When In3Au2Ca3 in P-62m, hexagonal is calculated with r2SCAN meta-GGA, the In quadrupolar coupling magnitude is 177 MHz and the highest In NQR frequency is 27.4 MHz. When Pd2CuNa2O6 in C2/m, monoclinic is calculated with r2SCAN+U, the Cu quadrupolar coupling magnitude is 115 MHz and the highest Cu NQR frequency is 57.7 MHz. We ran r2SCAN meta-GGA on Sr2CaPd9 in R-3m and found that its Ca quadrupolar coupling magnitude is 3.00 MHz and its highest Ca NQR frequency is 0.644 MHz. When GdICl2 in C2/m, monoclinic is calculated with r2SCAN+rVV10, the I quadrupolar coupling magnitude is 210 MHz, the highest I NQR frequency is 62.8 MHz, the electric field gradient V_zz at Cl is -3.56 ×10²¹ V/m², the EFG asymmetry parameter η at the Cl site is 0.57, the Cl quadrupolar coupling magnitude is 7.02 MHz and the highest Cl NQR frequency is 3.70 MHz. We ran r2SCAN meta-GGA on Ga2Au7Cu2 in C2/m, monoclinic and found that its Ga quadrupolar coupling magnitude is 15.4 MHz and its highest Ga NQR frequency is 8.76 MHz. We ran r2SCAN+U on PuK2CsBr6 in P2_1/c, monoclinic and found that its K quadrupolar coupling magnitude is 1.81 MHz and its highest K NQR frequency is 1.01 MHz. We ran r2SCAN+U on CrLi4AsO6 in C2, monoclinic and found that its As quadrupolar coupling magnitude is 9.24 MHz and its highest As NQR frequency is 4.84 MHz. We ran r2SCAN meta-GGA on GaVIr2 in I4/mmm, tetragonal and found that its Ga quadrupolar coupling magnitude is 4.69 MHz and its highest Ga NQR frequency is 2.34 MHz. When Ba2V2TeO10 in Pbca is calculated with r2SCAN meta-GGA, the V quadrupolar coupling magnitude is 5.12 MHz, the highest V NQR frequency is 1.02 MHz, the electric field gradient V_zz at Te is -14.9 ×10²¹ V/m² and the EFG asymmetry parameter η at the Te site is 0.35. We ran r2SCAN+rVV10 on AlHg2KBr4 in P1, triclinic and found that its Al quadrupolar coupling magnitude is 1.64 MHz and its highest Al NQR frequency is 0.456 MHz. We ran r2SCAN meta-GGA on ZnRh5Ti2B2 in P4/mbm, tetragonal and found that its Zn quadrupolar coupling magnitude is 4.46 MHz, its highest Zn NQR frequency is 1.34 MHz, its electric field gradient V_zz at B is -0.37 ×10²¹ V/m², its EFG asymmetry parameter η at the B site is 0.97, its B quadrupolar coupling magnitude is 0.364 MHz and its highest B NQR frequency is 0.208 MHz. We ran r2SCAN meta-GGA on ZnNb in P4/mmm, tetragonal and found that its Zn quadrupolar coupling magnitude is 14.2 MHz and its highest Zn NQR frequency is 4.25 MHz.